RbHgCl3 (Pm-3m): theory against experiment

Lattice constant a: calculated: DFT (r2SCAN) 5.294 Å | lab: 5.219 Å (cubic)